Calculated properties

[r2SCAN] Ti at the [12̄10](101̄1) STGB in hcp Ru (tilt axis [12̄10], boundary plane (101̄1)), one solute per 0.66 nm² of GB, occupying the most loosely packed Ru site (remark: this method missed its lab check): impurity segregation energy with respect to the substitutional position in bulk Ru (negative = attractive) = -0.25 eV